Calculated properties

crystal, space group, case, method, "distance from the Mg atom to its nearest neighbour, Te (charge -1) [Å]", displacement of the Mg atom from the lattice site (charge -1) [Å]
BiSbTe3, P2/m, "Mg_{Bi} defect, chemically ordered alloy", DD-RSH-CAM, 2.92, 0.10